Computed values

Formula; Space group; Case; Method; Remark; Result
MgZnO2; Pmc21; +1.6% [100] uniaxial strain, lateral dimensions fixed; rigid-ion Morse (force field); -; lowest optical phonon frequency at Γ (imaginary shown as negative) 101.3 cm⁻¹
ZrSc3N4; Pm-3m; -; PBEsol; -; lowest optical phonon frequency at Γ (imaginary shown as negative) 237.6 cm⁻¹
BiSbTe3; R3m; -; PET-MAD-S 1.6+D3(BJ) (machine-learned potential); -; lowest optical phonon frequency at Γ (imaginary shown as negative) 43.94 cm⁻¹
NbW3; P4/mmm; -; SevenNet-0 (machine-learned potential); -; lowest optical phonon frequency at Γ (imaginary shown as negative) 68.17 cm⁻¹
Ti2N2ClBr; Pmm2; -; PBE+D3(BJ); -; lowest optical phonon frequency at Γ (imaginary shown as negative) 78.25 cm⁻¹
beta-molybdenum disilicide; P6222; (0001)-plane biaxial strain: +2%; PET-OMat-S (machine-learned potential); -; lowest optical phonon frequency at Γ (imaginary shown as negative) 175.0 cm⁻¹
tungsten trioxide; P4/nmm; -; PBE; doubtful; lowest optical phonon frequency at Γ (imaginary shown as negative) -162.0 cm⁻¹
SnSiO4; Cmmm; -3% biaxial strain in the (001) plane; PBE; -; "lowest optical phonon frequency at Γ (imaginary shown as negative) 123.9 cm⁻¹; direction-averaged optical dielectric constant 4.091"
CoZnO2; Cm; -; rigid-ion Morse (force field); -; lowest optical phonon frequency at Γ (imaginary shown as negative) 95.65 cm⁻¹
InAlN2; P4/mmm; -; PBEsol; -; lowest optical phonon frequency at Γ (imaginary shown as negative) -100.4 cm⁻¹
HfZrCrN3; Imm2; -; SevenNet-l3i5 (machine-learned potential); -; lowest optical phonon frequency at Γ (imaginary shown as negative) 102.0 cm⁻¹
Al3As2P; P3m1; -; LDA; -; lowest optical phonon frequency at Γ (imaginary shown as negative) 66.24 cm⁻¹
Ta2Nb3N5; P-6m2; -; PET-OMat-S (machine-learned potential); -; lowest optical phonon frequency at Γ (imaginary shown as negative) 84.50 cm⁻¹
GeSi2; I-4m2; (001)-plane biaxial strain: +1%; GFN1-xTB (tight binding); -; lowest optical phonon frequency at Γ (imaginary shown as negative) 83.55 cm⁻¹
BaZrO2Se; P4/mmm; -; PBEsol; -; lowest optical phonon frequency at Γ (imaginary shown as negative) -123.1 cm⁻¹
HZO; P-4m2; -; PBE; -; "lowest optical phonon frequency at Γ (imaginary shown as negative) 54.29 cm⁻¹; direction-averaged optical dielectric constant 5.256; directionally averaged long-wavelength refractive index 2.293; signed birefringence (n_ε − n_ω) -0.139"
MgCoO2; R-3m; -; MACE-MPA-0 (machine-learned potential); -; lowest optical phonon frequency at Γ (imaginary shown as negative) 171.2 cm⁻¹
spinel ZnIn2O4; Fd-3m; -; SevenNet-l3i5 (machine-learned potential); -; lowest optical phonon frequency at Γ (imaginary shown as negative) 74.36 cm⁻¹
Ba2TiTaO6; P4/mmm; -; PBE; -; lowest optical phonon frequency at Γ (imaginary shown as negative) 97.61 cm⁻¹
Cs2SnCl6; Fm-3m; at 1 GPa; PBEsol; -; lowest optical phonon frequency at Γ (imaginary shown as negative) 53.70 cm⁻¹
Ca3Ag3P2As; P-6; -; PBE; -; lowest optical phonon frequency at Γ (imaginary shown as negative) 68.27 cm⁻¹
YGaN2; P4/mmm; -; r²SCAN; -; lowest optical phonon frequency at Γ (imaginary shown as negative) -282.5 cm⁻¹
aluminum sulfide; R-3c; (0001)-plane biaxial strain: +2%; SevenNet-l3i5 (machine-learned potential); -; lowest optical phonon frequency at Γ (imaginary shown as negative) 160.1 cm⁻¹
MgScInC; P-6m2; -; SevenNet-l3i5 (machine-learned potential); -; lowest optical phonon frequency at Γ (imaginary shown as negative) 36.03 cm⁻¹